First-principles data

formula & space group & method & energy of mixing from Pt2Te3 and Pd2Te3 in the R-3m structure [meV/atom] \\
\hline
PtPd$_3$Te$_6$ & Cm & PET-OMat-S (machine-learned potential) & 16.38 \\